When a (111)-oriented surface of PtGa in P4/mmm is calculated with RPBE (remark: relaxed again into space group Pm-3m), the Ead of H using RPBE is 0.00 eV, the Ead of S using RPBE is -0.194 eV and the ΔE_H* − ΔE_S* (RPBE) is 0.19 eV.
We ran RPBE on a (001)-oriented surface of Hf2WSi2 in P4/mbm (slab: large) and found that its Ead of H using RPBE is -1.02 eV.
When the (001) surface of TaPdPt2 in Pmmn is calculated with RPBE, the Ead of H using RPBE is -0.31 eV, the Ead of S using RPBE is -1.587 eV and the ΔE_H* − ΔE_S* (RPBE) is 1.28 eV.
When a (114)-oriented surface of Mn5Ga2Al in I4/mmm is calculated with RPBE, the Ead of H using RPBE is -0.61 eV, the Ead of N using RPBE is -0.89 eV and the ΔE_H* − ΔE_N* (RPBE) is 0.28 eV.
We ran RPBE on the (001) surface of V2O(PO4) in I41/amd and found that its Ead of H using RPBE is -0.29 eV.
We ran RPBE on a (110)-oriented surface of protactinium in I4/mmm and found that its Ead of H using RPBE is -0.43 eV, its RPBE Ead(OH) is -1.187 eV and its difference in adsorption energy (H minus OH) calculated with the RPBE functional is 0.76 eV.
We ran RPBE on a (0001)-oriented surface of TiAl8C7 in R-3m and found that its Ead of H using RPBE is -0.26 eV.
When the (11-20) surface of Mg7Hg2 in P-3m1 is calculated with RPBE, the Ead of H using RPBE is -0.01 eV, the RPBE Ead(OH) is -1.54 eV and the difference in adsorption energy (H minus OH) calculated with the RPBE functional is 1.53 eV.
We ran RPBE on a (116)-oriented surface of Ba2Pd3P3 in Immm and found that its Ead of H using RPBE is -0.22 eV.
When a (111)-oriented surface of HfZnAl2 in P4/mmm is calculated with RPBE, the Ead of H using RPBE is -0.401 eV.
When the (001) surface of Zr2SiAs3 in P-4m2 is calculated with RPBE, the Ead of H using RPBE is -0.19 eV.
We ran RPBE on the (001) surface of TaMnAl in Cmcm (slab: large) and found that its Ead of H using RPBE is -0.61 eV, its Ead of S using RPBE is -2.47 eV and its ΔE_H* − ΔE_S* (RPBE) is 1.86 eV.
When a (101)-oriented surface of GdPd2Ga in Pnma is calculated with RPBE, the Ead of H using RPBE is -0.40 eV, the Ead of S using RPBE is -1.90 eV and the ΔE_H* − ΔE_S* (RPBE) is 1.51 eV.
When a (100)-oriented surface of Na3Ti8O16 in Pm is calculated with RPBE, the Ead of H using RPBE is -0.252 eV.
When a (001)-oriented surface of SnMoO2 in C2/m is calculated with RPBE, the Ead of H using RPBE is -0.66 eV, the Ead of Cl using RPBE is -0.86 eV and the ΔE_H* − ΔE_Cl* (RPBE) is 0.21 eV.
When the (110) surface of Nb5Sb4 in I4/m is calculated with RPBE, the Ead of H using RPBE is 0.18 eV, the RPBE Ead(OH) is -0.69 eV and the difference in adsorption energy (H minus OH) calculated with the RPBE functional is 0.87 eV.
When a (0001)-oriented surface of ordered Hf1.5Zr0.5C in R-3m (slab: large) is calculated with RPBE, the Ead of H using RPBE is -1.24 eV.
We ran RPBE on a (011)-oriented surface of ZrVW in Imma and found that its Ead of H using RPBE is -0.73 eV.
When a (10-2)-oriented surface of Pd5Se4 in P2_1/c is calculated with RPBE, the Ead of H using RPBE is 0.10 eV.
When a (11-20)-oriented surface of GdCo3B2 in P6/mmm (slab: large) is calculated with RPBE, the Ead of H using RPBE is -1.093 eV.
When a (102)-oriented surface of CdIn2GeAs4 in I-42m is calculated with RPBE (remark: relaxed again to a volume 9% larger than its try's), the Ead of H using RPBE is 0.11 eV.
We ran RPBE on a (10-10)-oriented surface of DyMn6Ge6 in P6/mmm and found that its Ead of H using RPBE is -0.36 eV, its Ead of N using RPBE is -1.14 eV and its ΔE_H* − ΔE_N* (RPBE) is 0.785 eV.
We ran RPBE on a (100)-oriented surface of Mg3Ag7In2 in I4/mmm and found that its Ead of H using RPBE is 0.26 eV.
We ran RPBE on a (100)-oriented surface of FeSi-type ZrSb and found that its Ead of H using RPBE is -0.40 eV, its Ead of Cl using RPBE is -1.77 eV and its ΔE_H* − ΔE_Cl* (RPBE) is 1.37 eV.
When the (110) surface of Er3Ni6Si2 in Im-3m (slab: large) is calculated with RPBE, the Ead of H using RPBE is -1.08 eV.
We ran RPBE on a (12-31)-oriented surface of Sc2Ni12P7 in P-6 and found that its Ead of H using RPBE is -0.59 eV, its Ead of S using RPBE is -1.61 eV and its ΔE_H* − ΔE_S* (RPBE) is 1.01 eV.
We ran RPBE on the (130) surface of Ta3SiC in Cmcm and found that its Ead of H using RPBE is -0.72 eV, its RPBE Ead(NH2) is -0.62 eV and its difference in adsorption energy (H minus NH2) calculated with the RPBE functional is -0.10 eV.
When a (0001)-oriented surface of D024 ZrPd3 in P6_3/mmc is calculated with RPBE, the Ead of H using RPBE is -0.41 eV.
When BaAuSb in P63/mmc is calculated with RPBE (remark: −0.19 eV on another face), the Ead of H using RPBE is 0.159 eV.
When a (001)-oriented surface of sigma-phase Nb2Ir is calculated with RPBE, the Ead of H using RPBE is -0.91 eV.
We ran RPBE on Ru5CuAl6 in Immm and found that its Ead of H using RPBE is -0.56 eV.
We ran RPBE on the (120) surface of ZrTiSi2 in Pmn21 and found that its Ead of H using RPBE is -0.077 eV.